- Cs₆OSe₂ (Fm-3m, No. 225): the Bethe-Salpeter equation (on r²SCAN's bands) lowest singlet exciton binding energy from the Bethe–Salpeter equation 0.251 eV, splitting between the lowest singlet and the lowest bright exciton 215 meV, E(S_1) − E(T_1) 2.9 meV
- PdGeS3 (C2/m): the Bethe-Salpeter equation (on r²SCAN's bands) lowest singlet exciton binding energy from the Bethe–Salpeter equation 0.279 eV
- BaNiO₄Sr₂ (Immm, No. 71): the Bethe-Salpeter equation (on r²SCAN's bands) lowest singlet exciton binding energy from the Bethe–Salpeter equation 1.959 eV, splitting between the lowest singlet and the lowest bright exciton 1444 meV, offset above S_1 of the lowest singlet exciton that is not optically dark 1435 meV, first bright exciton's total oscillator strength 0.55 per nm³, first bright exciton's oscillator strength in its most strongly absorbed polarisation 1.6 per nm³, E(S_1) − E(T_1) 679.5 meV
- BaZnBO3 (R-3m): the Bethe-Salpeter equation (on r²SCAN's bands) lowest singlet exciton binding energy from the Bethe–Salpeter equation 0.844 eV, splitting between the lowest singlet and the lowest bright exciton 0.000 meV, offset above S_1 of the lowest singlet exciton that is not optically dark 0.000 meV, first bright exciton's total oscillator strength 2.73 per nm³, first bright exciton's oscillator strength in its most strongly absorbed polarisation 4.1 per nm³, E(S_1) − E(T_1) 596.2 meV
- F₃H₃KMg₂Na (R-3m, No. 166): the Bethe-Salpeter equation (on r²SCAN's bands) lowest singlet exciton binding energy from the Bethe–Salpeter equation 1.410 eV, splitting between the lowest singlet and the lowest bright exciton 247 meV, first bright exciton's total oscillator strength 15.10 per nm³, first bright exciton's oscillator strength in its most strongly absorbed polarisation 22.6 per nm³, E(S_1) − E(T_1) 488.5 meV
- Ge₂N₂O (Cmc2₁, No. 36): the Bethe-Salpeter equation (on r²SCAN's bands) lowest singlet exciton binding energy from the Bethe–Salpeter equation 0.338 eV, splitting between the lowest singlet and the lowest bright exciton 0.000 meV, first bright exciton's total oscillator strength 0.30 per nm³, E(S_1) − E(T_1) 88.0 meV
- MoPoO4(SO4) (P3m1): the Bethe-Salpeter equation (on r²SCAN's bands) lowest singlet exciton binding energy from the Bethe–Salpeter equation 0.466 eV, splitting between the lowest singlet and the lowest bright exciton 0.000 meV, first bright exciton's total oscillator strength 1.14 per nm³, first bright exciton's oscillator strength in its most strongly absorbed polarisation 1.7 per nm³
- Cs₄GeO₆Ti (Cmc2₁, No. 36), gap: G0W0: the Bethe-Salpeter equation (on r²SCAN's bands) lowest singlet exciton binding energy from the Bethe–Salpeter equation 1.876 eV, splitting between the lowest singlet and the lowest bright exciton 532 meV, offset above S_1 of the lowest singlet exciton that is not optically dark 0.000 meV, first bright exciton's total oscillator strength 0.16 per nm³, first bright exciton's oscillator strength in its most strongly absorbed polarisation 0.5 per nm³, E(S_1) − E(T_1) 251.2 meV
- BaH₄KLi (I4mm, No. 107): the Bethe-Salpeter equation (on r²SCAN's bands) lowest singlet exciton binding energy from the Bethe–Salpeter equation 0.646 eV, E(S_1) − E(T_1) 300.4 meV
- Cl₃Ga (C2/m, No. 12): the Bethe-Salpeter equation (on r²SCAN's bands) lowest singlet exciton binding energy from the Bethe–Salpeter equation 1.868 eV, splitting between the lowest singlet and the lowest bright exciton 0.000 meV, first bright exciton's total oscillator strength 0.22 per nm³, E(S_1) − E(T_1) 416.3 meV
- Cs₂LiPS₄ (C2/c, No. 15): the Bethe-Salpeter equation (on r²SCAN's bands) lowest singlet exciton binding energy from the Bethe–Salpeter equation 1.266 eV, splitting between the lowest singlet and the lowest bright exciton 1030 meV, offset above S_1 of the lowest singlet exciton that is not optically dark 911 meV, first bright exciton's total oscillator strength 0.09 per nm³, first bright exciton's oscillator strength in its most strongly absorbed polarisation 0.3 per nm³, E(S_1) − E(T_1) 348.3 meV
- Rb2TlBiF6 (Fm-3m): the Bethe-Salpeter equation (on r²SCAN's bands) lowest singlet exciton binding energy from the Bethe–Salpeter equation 0.578 eV, splitting between the lowest singlet and the lowest bright exciton 0.000 meV, first bright exciton's total oscillator strength 4.33 per nm³, first bright exciton's oscillator strength in its most strongly absorbed polarisation 4.3 per nm³, E(S_1) − E(T_1) 392.9 meV
- Cl₄O₂RbRe (P1, No. 1): the Bethe-Salpeter equation (on r²SCAN's bands) lowest singlet exciton binding energy from the Bethe–Salpeter equation 1.941 eV, splitting between the lowest singlet and the lowest bright exciton 903 meV, first bright exciton's total oscillator strength 0.21 per nm³, first bright exciton's oscillator strength in its most strongly absorbed polarisation 0.6 per nm³, E(S_1) − E(T_1) 84.2 meV
- YInSiO5 (C2/c), gap: G0W0: the Bethe-Salpeter equation (on r²SCAN's bands) lowest singlet exciton binding energy from the Bethe–Salpeter equation 0.454 eV, splitting between the lowest singlet and the lowest bright exciton 0.000 meV, offset above S_1 of the lowest singlet exciton that is not optically dark 0.000 meV, first bright exciton's total oscillator strength 0.27 per nm³, first bright exciton's oscillator strength in its most strongly absorbed polarisation 0.8 per nm³, E(S_1) − E(T_1) 183.0 meV
- AgMoNbO₆ (P2₁, No. 4), gap: HSE06: the Bethe-Salpeter equation (on r²SCAN's bands) lowest singlet exciton binding energy from the Bethe–Salpeter equation 0.557 eV, splitting between the lowest singlet and the lowest bright exciton 165 meV, offset above S_1 of the lowest singlet exciton that is not optically dark 91 meV, first bright exciton's total oscillator strength 0.36 per nm³, first bright exciton's oscillator strength in its most strongly absorbed polarisation 1.1 per nm³, E(S_1) − E(T_1) 88.1 meV
- Cl₄GaNa (P2₁2₁2₁, No. 19), gap: G0W0: the Bethe-Salpeter equation (on r²SCAN's bands) lowest singlet exciton binding energy from the Bethe–Salpeter equation 1.534 eV, splitting between the lowest singlet and the lowest bright exciton 110 meV, offset above S_1 of the lowest singlet exciton that is not optically dark 9 meV, first bright exciton's total oscillator strength 0.17 per nm³, first bright exciton's oscillator strength in its most strongly absorbed polarisation 0.5 per nm³, E(S_1) − E(T_1) 335.3 meV